| Compound | Space group | Functional | Calculated band gap [eV] |
|---|---|---|---|
| hexagonal ScAlCO | P6$_{3}$mc | TASK | 1.92 |